At the DFT-r2SCAN level, the (110) surface of ZrGa2 (space group Cmmm) (ending in half a plane of Ga over Ga and Zr) shows a surface energy γ of 1.59 J/m².

According to DFT-r2SCAN, a neutral Y monovacancy in YRh3B2 (space group P6/mmm) (Y-rich regime) has a defect formation enthalpy ΔHf of 3.78 eV.

According to r²SCAN with HSE06 band edges, an Al-on-Na antisite in low carnegieite (NaAlSiO4) (4a position with (x, y, z) = (0.02, 0.05, 0)) (remark: further charges may be stable) has a double donor level (2+/+) above Ev of 4.37 eV, a double donor level (2+/+) below Ec of 2.15 eV, a donor level (+/0) above Ev of 4.70 eV and a donor ionization energy (+/0) of 1.82 eV.

According to r²SCAN+rVV10, the (101) surface plane of AuSb2F12 (space group P-1) (terminated by 2 F over F) has a surface energy γ of 0.17 J/m².